Simulation summary

rev-vdW-DF2 predicts that the band of the symmetric C-H stretch of CH3 bonded to C (mixed with the symmetric C-H stretch of CH2 bonded to C and N; 2 modes per cell) at the reacting site after the step O-SiMe3* + SiH2(NEt2)2 → O-SiH2(NEt2)* + SiMe3(NEt2) (earlier: SiMe3(NMe2) binds at O-H and loses NMe2 as HNMe2) on α-cristobalite SiO2(101) surface with 4.9 single silanol groups per nm² (cell covering 1.6 square nanometres) (remark: such values missed their lab check in r2SCAN+rVV10; the product may have lower forms) has a harmonic freq. (intensity-weighted avg.) of 2938 cm-1.